DFT results

Compound & Symmetry & Case & Theory & Frequency below which phonons contribute 50% of κL in 100 nm grains [1/cm] & Frequency below which phonons contribute 90% of κL in 100 nm grains [1/cm] \\
\hline
Mg₇FeSi₄O₁₆ & P-1 & for T = 600 K & r2SCAN+U & 115 & 344 \\
Ac₂NI₂Cl & Ibam & for T = 300 K & r2SCAN+rVV10 & 53 & 353 \\
yttrium mononitride (YN) & P6₃/mmc & for T = 600 K & DFT-r2SCAN & 113 & 223 \\
AgInSnTe₄ & I-4 & for T = 300 K & r2SCAN+rVV10 & 30 & 50 \\
ErSeI & Pmmn & at 300 K & r2SCAN+rVV10 & 53 & 143 \\
potassium aluminum tetrafluoride (KAlF₄) & P2₁/m & for T = 300 K & DFT-r2SCAN & 141 & 495 \\
Ag₂Al₂Te₃Se & C2 & for T = 300 K & r2SCAN+rVV10 & 35 & 101 \\
Cs3GaSe3 & P21/c & at 300 K & r2SCAN+rVV10 & 19 & 74 \\
CuCoGaO₄ & Imma & for T = 600 K & r2SCAN+U & 95 & 244 \\
SrRuO₄ & I4₁/a & for T = 300 K & DFT-r2SCAN & 65 & 236 \\
V(PO4)F & C2/c & at 600 K & r2SCAN+U & 99 & 391 \\
CuAlHfS₄ & Imma & for T = 300 K & DFT-r2SCAN & 51 & 167 \\
CaCuGeO4·H2O & P21/c & at 300 K & DFT-r2SCAN & 76 & 186 \\
Sc₅Ge₄ & Pnma & for T = 300 K & DFT-r2SCAN & 64 & 150 \\
MnMo₂O₈ & P-1 & for T = 600 K & r2SCAN+U+rVV10 & 72 & 388 \\
SrLaFeSnO₆ & Pc & for T = 600 K & r2SCAN+U & 62 & 271 \\